At the r2SCAN level, Cu3PSe3S (Cm) shows an average phonon frequency of the Cu atoms of 120 cm⁻¹, an average phonon frequency of the P atoms of 323 cm⁻¹, an average phonon frequency of the Se atoms of 156 cm⁻¹ and an average phonon frequency of the S atoms of 268 cm⁻¹.